First-principles data

Crystal; Case; Theory; Remark; Segregation energy from its most stable form, off the lattice sites beside an empty Co site, in bulk CoSi2 (negative if bound) [eV]
Ti substituting for Co at the coincidence interface of Si-terminated CoSi2(111) with N-terminated WC-type TaN(0001); solute on an Co site, 0.6 Å from the interface, 0.86 nm²/solute, 7:12 matched surface cells, rotated 10.9°, TaN strained by -2.2%/-2.2%; DFT (r2SCAN); "not checked against measurements; an idealized interface, with no sites tried inside the TaN; a lower structure may exist; the clean interface may be only metastable; the solute relaxes over 1 Å off that site"; -2.68